Relaxed structures from a DFT study of Te on P's site at the P core of the Lomer edge dislocation in GaP (F-43m)

They can include metastable forms and reference structures, such as a clean host or a free molecule. Learned potentials proposed many of the starting structures, and made any amorphous part.

The defect in the perfect supercell (Ga288P287Te, charge -1), relaxed in r2SCAN:
576
Lattice="20.0321 -18.8864 0 20.0321 18.8864 0 0 0 15.4207" pbc="T T T"
P 20.034 -16.523 0.001
Ga 22.258 -15.736 0.001
P 15.577 -13.377 0.001
P 22.257 -13.376 0.001
Ga 17.803 -12.592 0
Ga 24.483 -12.589 0
P 11.126 -10.227 0.001
P 17.803 -10.231 0.001
P 24.482 -10.229 0.001
Ga 13.352 -9.442 0
Ga 20.029 -9.444 0
Ga 26.709 -9.441 -0.001
P 13.352 -7.081 0
P 20.028 -7.084 0.001
Ga 8.902 -6.293 0
Ga 15.578 -6.296 0
Ga 22.255 -6.296 0
Ga 28.938 -6.297 0.005
P 8.903 -3.933 -0.001
P 15.575 -3.936 0
P 22.242 -3.936 0.006
P 28.902 -3.935 0.025
P 35.649 -3.942 0.025
Ga 17.801 -3.151 0
Ga 4.456 -3.145 0
Ga 11.128 -3.147 0
Ga 24.465 -3.148 0.002
P 4.453 -0.785 0
P 11.128 -0.787 0
P 17.805 -0.791 0
P 24.482 -0.787 0.002
P 31.149 -0.757 0.025
P 37.849 -0.784 0.004
Ga 0.007 0.002 0.003
Ga 6.678 0.001 0
Ga 13.355 -0.002 0
Ga 20.032 -0.003 0.001
Ga 33.388 -0.002 0.005
P 6.677 2.361 0
P 13.355 2.357 0
P 20.033 2.358 0
P 26.707 2.361 0.002
Ga 8.903 3.147 0.001
Ga 15.583 3.14 0
Ga 22.26 3.145 -0.001
Ga 35.608 3.147 -0.001
Ga 28.928 3.164 0.002
P 8.902 5.505 0.001
P 15.584 5.498 0.001
P 22.258 5.507 0
P 28.929 5.523 0.006
Ga 11.131 6.287 0.004
Ga 17.809 6.29 0
Ga 24.484 6.295 0.001
Ga 31.159 6.297 0
P 11.131 8.644 0.004
P 17.81 8.651 0.001
P 24.483 8.658 0
Ga 13.364 9.415 0.011
Ga 20.035 9.441 0
Ga 26.707 9.449 0
P 13.373 11.771 0.025
P 20.037 11.802 0
P 26.708 11.809 0
Ga 15.592 12.582 0
Ga 22.261 12.592 0
P 22.266 14.953 0.001
Ga 17.835 15.739 0.011
Ga 31.09 -3.099 0.129
Ga 18.916 -15.739 1.928
P 18.917 -13.378 1.928
P 25.597 -13.376 1.928
Ga 14.464 -12.592 1.928
Ga 21.142 -12.591 1.928
P 14.464 -10.23 1.928
P 21.142 -10.23 1.928
P 27.822 -10.229 1.928
Ga 10.013 -9.441 1.928
Ga 16.689 -9.444 1.928
Ga 23.369 -9.442 1.929
P 10.013 -7.08 1.928
P 16.689 -7.084 1.928
P 23.368 -7.082 1.928
P 30.047 -7.087 1.934
Ga 12.239 -6.295 1.928
Ga 18.916 -6.297 1.928
Ga 25.596 -6.293 1.929
Ga 32.272 -6.304 1.934
P 5.569 -3.931 1.927
P 12.238 -3.935 1.927
P 18.909 -3.937 1.929
P 25.577 -3.933 1.933
P 32.283 -3.942 1.949
Ga 7.793 -3.145 1.927
Ga 14.463 -3.149 1.927
Ga 21.134 -3.149 1.931
Ga 27.802 -3.146 1.948
Ga 34.506 -3.143 1.934
P 1.12 -0.786 1.93
P 7.791 -0.785 1.928
P 14.466 -0.789 1.928
P 21.143 -0.788 1.929
P 27.816 -0.783 1.934
P 34.502 -0.785 1.933
Ga 3.343 0.003 1.929
Ga 10.017 0 1.928
Ga 16.693 -0.006 1.927
Ga 23.372 -0.002 1.93
Ga 30.038 0.017 1.948
Ga 36.728 -0.001 1.93
P 3.34 2.363 1.928
P 10.017 2.359 1.928
P 16.695 2.353 1.927
P 23.369 2.361 1.929
P 30.038 2.378 1.933
P 36.723 2.36 1.928
Ga 12.244 3.142 1.929
Ga 18.921 3.144 1.928
Ga 25.597 3.145 1.929
Ga 32.269 3.146 1.928
Ga 5.565 3.15 1.928
P 12.245 5.5 1.93
P 18.921 5.504 1.928
P 25.595 5.509 1.929
P 32.271 5.51 1.928
Ga 7.791 6.298 1.928
Ga 14.474 6.28 1.931
Ga 21.147 6.293 1.928
Ga 27.817 6.305 1.931
P 14.478 8.635 1.935
P 21.147 8.654 1.927
P 27.817 8.666 1.929
Ga 10.019 9.439 1.93
Ga 16.699 9.437 1.929
Ga 23.371 9.444 1.927
P 16.701 11.798 1.93
P 23.373 11.805 1.927
Ga 18.925 12.588 1.929
Ga 25.596 12.596 1.927
P 18.94 14.949 1.935
Ga 21.159 15.74 1.931
P 20.031 -16.525 3.855
Ga 22.256 -15.737 3.855
P 15.577 -13.379 3.856
P 22.257 -13.377 3.855
Ga 17.802 -12.593 3.856
Ga 24.483 -12.588 3.856
P 11.125 -10.228 3.855
P 17.803 -10.232 3.855
P 24.483 -10.229 3.856
Ga 13.351 -9.443 3.855
Ga 20.029 -9.444 3.856
Ga 26.71 -9.439 3.857
P 13.351 -7.082 3.855
P 20.028 -7.084 3.855
P 26.708 -7.08 3.857
Ga 8.902 -6.293 3.855
Ga 15.576 -6.297 3.855
Ga 22.255 -6.296 3.857
Ga 28.936 -6.291 3.864
P 8.904 -3.932 3.855
P 15.572 -3.937 3.855
P 22.245 -3.935 3.857
P 28.933 -3.932 3.861
P 35.622 -3.937 3.855
Ga 17.797 -3.151 3.855
Ga 31.164 -3.151 3.863
Ga 4.459 -3.144 3.855
Ga 11.128 -3.147 3.855
Ga 24.471 -3.148 3.862
P 4.455 -0.784 3.856
P 11.129 -0.787 3.855
P 17.803 -0.791 3.855
P 24.481 -0.786 3.859
P 31.156 -0.787 3.86
P 37.842 -0.788 3.857
Ga 0.002 0 3.856
Ga 6.679 0.003 3.856
Ga 13.355 -0.003 3.856
Ga 20.03 -0.003 3.855
Ga 26.712 -0.003 3.87
Ga 33.382 -0.004 3.864
P 6.679 2.363 3.856
P 13.356 2.356 3.857
P 20.031 2.359 3.856
P 26.706 2.362 3.859
P 33.382 2.36 3.857
Ga 8.904 3.149 3.856
Ga 15.584 3.137 3.856
Ga 22.258 3.146 3.856
Ga 35.607 3.144 3.857
Ga 28.929 3.159 3.862
P 8.904 5.509 3.856
P 15.587 5.494 3.856
P 22.257 5.508 3.856
P 28.929 5.52 3.857
Ga 11.132 6.293 3.856
Ga 17.81 6.29 3.856
Ga 24.483 6.297 3.855
Ga 31.157 6.296 3.856
P 11.132 8.651 3.857
P 17.811 8.651 3.857
P 24.483 8.659 3.855
Ga 13.36 9.436 3.855
Ga 20.036 9.44 3.855
Ga 26.706 9.452 3.855
P 13.36 11.795 3.856
P 20.037 11.801 3.856
P 26.707 11.811 3.855
Ga 15.583 12.589 3.855
Ga 22.261 12.591 3.856
P 22.271 14.952 3.856
Ga 17.813 15.737 3.854
Ga 18.915 -15.74 5.783
P 18.917 -13.379 5.783
P 25.597 -13.377 5.783
Ga 14.463 -12.592 5.784
Ga 21.142 -12.591 5.783
P 14.464 -10.23 5.783
P 21.143 -10.231 5.783
P 27.823 -10.228 5.785
Ga 10.013 -9.44 5.782
Ga 16.689 -9.445 5.783
Ga 23.369 -9.442 5.784
P 10.014 -7.079 5.782
P 16.689 -7.084 5.782
P 23.368 -7.082 5.784
P 30.052 -7.085 5.785
Ga 12.239 -6.295 5.783
Ga 18.914 -6.298 5.782
Ga 25.596 -6.291 5.787
Ga 32.278 -6.293 5.779
P 5.569 -3.931 5.783
P 12.239 -3.934 5.783
P 18.906 -3.938 5.781
P 25.585 -3.932 5.784
P 32.276 -3.937 5.767
Ga 27.819 -3.16 5.794
Ga 34.498 -3.153 5.779
Ga 7.793 -3.145 5.783
Ga 14.464 -3.149 5.784
Ga 21.129 -3.15 5.781
P 1.116 -0.786 5.784
P 7.792 -0.785 5.783
P 14.467 -0.79 5.783
P 21.139 -0.788 5.782
P 27.824 -0.79 5.795
P 34.502 -0.791 5.785
Ga 3.339 0.002 5.783
Ga 10.017 0.001 5.783
Ga 16.694 -0.006 5.783
Ga 23.367 -0.002 5.785
Ga 30.057 0.005 5.794
Ga 36.723 -0.004 5.784
P 3.339 2.363 5.783
P 10.017 2.361 5.783
P 16.696 2.353 5.784
P 23.369 2.361 5.783
P 30.039 2.369 5.784
P 36.723 2.359 5.784
Ga 12.243 3.146 5.783
Ga 18.921 3.144 5.784
Ga 32.267 3.146 5.787
Ga 5.564 3.15 5.783
Ga 25.596 3.15 5.785
P 12.244 5.505 5.784
P 18.922 5.505 5.784
P 25.593 5.513 5.782
P 32.27 5.51 5.783
Ga 7.791 6.299 5.783
Ga 14.472 6.285 5.779
Ga 21.147 6.293 5.784
Ga 27.817 6.31 5.781
P 14.476 8.641 5.777
P 21.147 8.654 5.784
P 27.817 8.669 5.781
Ga 10.02 9.445 5.784
Ga 16.696 9.441 5.782
Ga 23.372 9.443 5.783
P 16.696 11.801 5.783
P 23.372 11.805 5.784
Ga 18.921 12.589 5.781
Ga 25.596 12.595 5.784
P 18.934 14.949 5.777
Ga 21.154 15.739 5.779
P 20.032 -16.525 7.71
Ga 22.256 -15.738 7.71
P 15.578 -13.377 7.711
P 22.256 -13.378 7.71
Ga 17.802 -12.592 7.71
Ga 24.482 -12.59 7.711
P 11.127 -10.225 7.71
P 17.802 -10.231 7.71
P 24.481 -10.231 7.711
Ga 13.352 -9.441 7.71
Ga 20.028 -9.445 7.71
Ga 26.707 -9.439 7.713
P 13.352 -7.08 7.71
P 20.026 -7.085 7.71
P 26.705 -7.083 7.714
Ga 8.902 -6.293 7.711
Ga 15.578 -6.296 7.71
Ga 22.252 -6.297 7.711
Ga 28.93 -6.289 7.707
P 8.903 -3.933 7.711
P 15.576 -3.936 7.711
P 22.236 -3.937 7.704
P 28.929 -3.94 7.713
P 35.632 -3.932 7.699
Ga 17.802 -3.151 7.711
Ga 24.457 -3.152 7.707
Ga 4.456 -3.145 7.709
Ga 11.128 -3.147 7.711
Ga 31.162 -3.15 7.72
P 4.453 -0.785 7.71
P 11.129 -0.787 7.711
P 17.805 -0.791 7.711
P 24.477 -0.79 7.707
P 31.162 -0.781 7.713
P 37.84 -0.787 7.711
Ga -0.002 0 7.711
Ga 6.678 0.002 7.71
Ga 13.355 -0.002 7.711
Ga 20.032 -0.003 7.712
Ga 26.703 0.003 7.725
Ga 33.377 0.001 7.707
P 6.678 2.362 7.71
P 13.356 2.357 7.711
P 20.033 2.358 7.712
P 26.708 2.367 7.707
P 33.384 2.364 7.713
Ga 8.903 3.149 7.71
Ga 15.584 3.14 7.71
Ga 22.26 3.145 7.712
Ga 35.606 3.147 7.713
Ga 28.929 3.173 7.706
P 8.903 5.508 7.71
P 15.585 5.498 7.707
P 22.259 5.507 7.712
P 28.928 5.529 7.704
Ga 11.129 6.296 7.711
Ga 17.808 6.293 7.711
Ga 24.484 6.296 7.712
Ga 31.158 6.3 7.711
P 11.13 8.653 7.712
P 17.809 8.653 7.71
P 24.483 8.658 7.711
Ga 13.358 9.432 7.697
Ga 20.034 9.442 7.71
Ga 26.707 9.448 7.711
P 13.358 11.783 7.699
P 20.034 11.802 7.71
P 26.708 11.809 7.711
Ga 15.575 12.594 7.709
Ga 22.258 12.592 7.71
P 22.266 14.952 7.707
Ga 17.816 15.738 7.697
Ga 18.915 -15.741 9.637
P 18.916 -13.379 9.638
P 25.596 -13.378 9.638
Ga 14.465 -12.586 9.638
Ga 21.14 -12.593 9.637
P 14.466 -10.225 9.638
P 21.139 -10.233 9.637
P 27.822 -10.231 9.638
Ga 10.014 -9.441 9.638
Ga 16.691 -9.441 9.638
Ga 23.364 -9.445 9.638
Ga 30.048 -9.435 9.638
P 10.014 -7.08 9.638
P 16.691 -7.081 9.638
P 23.362 -7.088 9.638
P 30.049 -7.08 9.641
Ga 12.24 -6.295 9.638
Ga 18.917 -6.296 9.638
Ga 25.584 -6.292 9.637
Ga 32.29 -6.311 9.629
P 32.339 -3.982 9.586
P 5.566 -3.932 9.638
P 12.24 -3.934 9.638
P 18.913 -3.936 9.639
P 25.557 -3.936 9.622
Ga 21.139 -3.15 9.639
Ga 27.807 -3.154 9.645
Ga 34.517 -3.159 9.629
Ga 7.791 -3.146 9.638
Ga 14.465 -3.149 9.639
P 1.116 -0.786 9.637
P 7.791 -0.786 9.638
P 14.467 -0.789 9.639
P 21.144 -0.789 9.639
P 27.817 -0.784 9.641
P 34.495 -0.79 9.641
Ga 3.339 0.002 9.637
Ga 10.016 0 9.638
Ga 16.694 -0.004 9.639
Ga 23.374 -0.005 9.639
Ga 30.048 0.016 9.645
Ga 36.716 -0.004 9.638
P 3.339 2.362 9.637
P 10.016 2.36 9.638
P 16.695 2.356 9.638
P 23.373 2.358 9.639
P 30.035 2.398 9.622
P 36.724 2.36 9.638
Ga 5.564 3.149 9.638
Ga 12.242 3.145 9.638
Ga 18.921 3.144 9.639
Ga 25.601 3.146 9.639
Ga 32.264 3.157 9.636
P 12.243 5.503 9.637
P 18.921 5.506 9.638
P 25.596 5.51 9.639
P 32.274 5.517 9.638
Ga 7.79 6.298 9.637
Ga 14.472 6.284 9.633
Ga 21.147 6.294 9.639
Ga 27.821 6.302 9.639
P 14.473 8.639 9.627
P 21.146 8.655 9.638
P 27.819 8.663 9.639
Ga 16.693 9.442 9.636
Ga 23.371 9.444 9.639
P 16.693 11.803 9.636
P 23.371 11.805 9.638
Ga 18.919 12.591 9.636
Ga 25.595 12.594 9.638
P 18.935 14.952 9.627
Ga 21.154 15.739 9.633
Ga 30.578 -2.736 10.563
P 20.032 -16.525 11.565
Ga 22.255 -15.74 11.565
P 15.584 -13.365 11.566
P 22.253 -13.381 11.565
Ga 17.807 -12.585 11.565
Ga 24.477 -12.596 11.565
P 11.127 -10.226 11.566
P 17.806 -10.225 11.566
P 24.473 -10.24 11.566
Ga 26.695 -9.451 11.561
Ga 13.352 -9.442 11.566
Ga 20.031 -9.441 11.566
P 13.352 -7.081 11.566
P 20.029 -7.082 11.566
P 26.695 -7.1 11.56
Ga 8.902 -6.293 11.566
Ga 15.578 -6.296 11.566
Ga 22.255 -6.295 11.566
Ga 28.918 -6.31 11.574
P 28.848 -3.981 11.592
P 8.903 -3.933 11.565
P 15.577 -3.936 11.566
P 22.247 -3.935 11.568
P 35.656 -3.936 11.552
Ga 17.803 -3.15 11.566
Ga 24.474 -3.152 11.56
Ga 4.454 -3.145 11.565
Ga 11.128 -3.147 11.566
P 4.452 -0.785 11.565
P 11.129 -0.787 11.566
P 17.806 -0.79 11.566
P 24.481 -0.79 11.568
P 37.843 -0.785 11.564
P 31.175 -0.69 11.592
Ga 0.001 0.001 11.564
Ga 6.677 0.001 11.565
Ga 13.355 -0.002 11.566
Ga 20.033 -0.004 11.566
Ga 26.707 0.001 11.557
Ga 33.393 0.021 11.574
P 6.677 2.361 11.566
P 13.355 2.358 11.566
P 20.034 2.358 11.566
P 26.71 2.364 11.568
P 33.397 2.38 11.56
Ga 8.903 3.147 11.565
Ga 15.583 3.142 11.566
Ga 22.261 3.144 11.566
Ga 28.935 3.159 11.56
Ga 35.613 3.163 11.56
P 8.902 5.505 11.565
P 15.583 5.501 11.565
P 22.259 5.507 11.566
P 28.931 5.519 11.568
Ga 11.129 6.291 11.564
Ga 17.808 6.292 11.565
Ga 24.485 6.295 11.566
Ga 31.159 6.298 11.566
P 11.128 8.648 11.564
P 17.807 8.653 11.564
P 24.483 8.657 11.566
Ga 13.363 9.412 11.558
Ga 20.032 9.442 11.565
Ga 26.708 9.447 11.566
P 13.37 11.761 11.553
P 20.034 11.803 11.564
P 26.708 11.808 11.566
Ga 15.584 12.587 11.569
Ga 22.258 12.592 11.565
P 22.263 14.953 11.564
Ga 17.836 15.74 11.558
Te 32.169 -3.861 13.295
Ga 18.923 -15.731 13.493
P 18.921 -13.372 13.493
P 25.591 -13.383 13.493
Ga 14.464 -12.59 13.493
Ga 21.145 -12.588 13.493
P 14.464 -10.228 13.494
P 21.143 -10.228 13.494
P 27.81 -10.243 13.491
Ga 10.014 -9.441 13.493
Ga 16.69 -9.443 13.493
Ga 23.368 -9.441 13.494
P 10.014 -7.08 13.493
P 16.69 -7.083 13.494
P 23.369 -7.082 13.494
P 30.03 -7.122 13.499
Ga 32.281 -6.463 13.503
Ga 12.24 -6.295 13.493
Ga 18.916 -6.297 13.494
Ga 25.597 -6.29 13.487
P 5.566 -3.932 13.492
P 12.24 -3.934 13.493
P 18.912 -3.937 13.495
P 25.573 -3.93 13.501
Ga 21.138 -3.15 13.495
Ga 27.802 -3.156 13.503
Ga 7.791 -3.146 13.493
Ga 14.465 -3.149 13.493
Ga 34.66 -3.1 13.503
P 1.115 -0.786 13.493
P 7.79 -0.786 13.493
P 14.467 -0.789 13.493
P 21.142 -0.789 13.495
P 27.823 -0.788 13.492
P 34.53 -0.758 13.499
Ga 3.339 0.001 13.493
Ga 10.016 0 13.493
Ga 16.694 -0.004 13.493
Ga 23.372 -0.005 13.493
Ga 30.049 0.022 13.503
Ga 36.747 0.018 13.496
P 3.337 2.36 13.493
P 10.016 2.36 13.493
P 16.695 2.355 13.493
P 23.372 2.359 13.494
P 30.035 2.381 13.501
P 36.732 2.376 13.49
Ga 5.562 3.146 13.494
Ga 12.243 3.145 13.493
Ga 18.921 3.144 13.493
Ga 25.6 3.148 13.493
Ga 32.267 3.145 13.487
P 12.243 5.503 13.493
P 18.921 5.505 13.493
P 25.595 5.511 13.495
P 32.271 5.511 13.494
Ga 7.785 6.288 13.493
Ga 14.472 6.284 13.495
Ga 21.147 6.293 13.493
Ga 27.82 6.303 13.495
P 14.473 8.641 13.495
P 21.146 8.655 13.492
P 27.819 8.664 13.495
Ga 10.006 9.415 13.496
Ga 16.696 9.436 13.494
Ga 23.371 9.443 13.493
P 16.701 11.797 13.493
P 23.371 11.805 13.493
Ga 18.925 12.59 13.494
Ga 25.596 12.594 13.493
P 18.933 14.951 13.495
Ga 21.154 15.739 13.495
P 26.708 -7.08 15.419
Ga 26.712 -0.003 15.418
P 33.383 2.361 15.419
